Σ21 (4-21)[11-2] symmetric tilt grain boundary in rock-salt MgO by HSE06 (remark: not checked against measurements) -> grain boundary energy 2.268 J/m²
gaseous PtOBr2, name: dibromooxoplatinum by ωB97M-V//ωB97X-D3(BJ) (remark: a ground state's spin is unsure; spin-contaminated; lacks the spin-orbit correction) -> change in the cation's energy on relaxing from the neutral's geometry -0.56 eV
non-crystalline In-Ga oxide of metal composition In:Ga = 3:1, In atom (bonded to 6 O; 2.56 Å from the defect) at interstitial H (charge +1; as a hydroxyl; nearest metals In at 2.6 Å, In at 2.7 Å, In at 2.8 Å, Ga at 2.9 Å and In at 3.5 Å) by LAK on r2SCAN geometries (remark: such values missed their lab check, which had only other elements; a learned potential made the glass) -> quadrupole coupling C_Q of ¹¹⁵In 168 MHz
amorphous In-Ga-Zn oxide (In:Ga:Zn = 5:1:3), O atom (of those within 4 Å) whose 1s level changes most at an O vacancy holding one H (charge -1; with two electrons trapped on metals) by r2SCAN ΔSCF (remark: not checked against measurements; a learned potential made the glass; most sites may ionize in a larger cell; most sites are probably less stable than at charge +1) -> scatter (1σ) of the core-level O 1s binding-energy shift (over 6 sites) 0.47 eV
gas-phase reaction Hf(MeCp)2Me(OMe) → Hf(MeCp)2HMe + HCHO by CCSD(T)//PBE0-D3(BJ) (remark: not checked against measurements) -> activation enthalpy at 298 K (one step) 245.4 kJ/mol
α-quartz silicon dioxide [P3_221], interstitial H atom neighboring an interstitial F atom, charge -1, spin 1/2, about C1 symmetry, nucleus: O with 2 Si at 1.60 to 1.70 Å, 2.29 Å from the atom with the most spin by r2SCAN on HSE06 geometries (remark: this charge is never the stable one) -> quadrupole coupling eQVzz/h of ¹⁷O -4.73 MHz, net spin on the atom (in its Voronoi cell) 0.052 electrons
Pbcn ZrO2 (111) slab in vacuum (5 cation layers), reference cell for hkl: 5.0 × 5.6 × 5.2 Å, O → NH substitutions per face: 2 per 48 Å² by r2SCAN+rVV10 (remark: not checked against measurements; the Pbcn crystal isn't quite a minimum; it may have no barrier to the lower form; only metastable) -> surface stress along the cell's 7.22 Å edge (positive if tensile) 2.97 N/m, surface stress perpendicular to the cell's 7.22 Å edge (positive if tensile) 4.04 N/m, magnitude of the shear surface stress along the cell's 7.22 Å edge 0.15 N/m
the aqueous cleavage of the Si-O bond of Si(CH3)3-OSi(OH)3 (a cluster model of a silylated oxide or low-k film) by H2PO4⁻, 3 further explicit waters, etchant at 1 mol/L, direct path with no adduct by LC-ωPBE-D3(BJ)/SMD//B3LYP-D4 (remark: this method missed its lab check) -> Gibbs energy barrier at 25 °C (largest rise from the reactants or any minimum reached first) 117.4 kJ/mol, log10 of the Eyring rate per bond in s⁻¹ (25 °C, 1 mol/L of etchant) -7.8
the gas-phase dissociative ionization e⁻ + AlCl(OtBu) → Al(OtBu)⁺ + Cl + 2 e⁻ by B2GP-PLYP-D3(BJ)//ωB97X-D3(BJ) (remark: not checked against measurements) -> thermochemical threshold energy at 0 K 11.37 eV
monoclinic IGZO [P2/m], oxygen divacancy, cation-ordered structure, O site coordinated by 1 Ga + 3 In (mean distance 2.15 Å) and O site coordinated by 1 Ga + 3 In (mean distance 2.15 Å), total magnetic moment 1 μB for q = +3 and 0 μB for q = +2 by DD-r2SCAN (remark: one charge is never the lowest (negative U); from an extrapolated curve; such barriers missed their lab check, and real ones can be far lower) -> classical capture barrier from the configuration-coordinate curves (electron capture at charge +3) 0.45 eV
amorphous In-Ga oxide (In:Ga = 1:1), O atom (neighbours Ga at 1.84 Å (which has 4 O), In at 2.02 Å (4 O), In at 2.25 Å (5 O)), defect-free, quenched sample 4, 1 eV broadening, energy scale calibrated to ZnO's measured peak by r2SCAN with a full core hole (remark: such values missed their lab check; a learned potential made the glass) -> onset of the O K-edge absorption (where the cross-section reaches 0.25 Mb) 531.43 eV, centroid of the O K-edge absorption (over 528 to 548 eV) 538.70 eV, peak energy of the O K-edge absorption (1st of 4 peaks) 532.7 eV, peak energy of the O K-edge absorption (2nd of 4 peaks) 535.8 eV, peak energy of the O K-edge absorption (3rd of 4 peaks) 540.7 eV, peak energy of the O K-edge absorption (4th of 4 peaks) 547.3 eV
the aqueous conversion of [TaO(C4H5O4)(OH)2(H2O)2] (distorted octahedral, singlet, ligand bound by 1 carboxyl O, protonated at carboxyl O) to [Ta(C4H4O4)(OH)3(H2O)] (octahedral, singlet, ligand bound by 2 carboxyl O), balanced by liquid water; ligand, in any protonation state: succinate by PBE0-D3(BJ)/SMD//B3LYP-D4 with no outer waters (remark: not checked against measurements) -> standard Gibbs energy change at 25 °C 3.6 kJ/mol